First-principles data

The reaction Ge-H* + SiH2Cl2 → Ge-Cl* + SiH3Cl (ligand's swap with surface hydrogen) on Ge(100)-(2×1), with one H on each dimer atom (1.28 nm² cell) was studied in r²SCAN+rVV10, where its transition-state interatomic distance of the Ge–Cl bond made in the reaction equals 2.73 Å, its transition-state interatomic distance of the Si–H bond made in the reaction equals 1.54 Å, its TS bond length of the Ge–H bond that is cleaved equals 1.87 Å, its TS bond length of the Si–Cl bond that is cleaved equals 2.48 Å and its lower bound on the imaginary frequency of the transition state equals 132 cm⁻¹.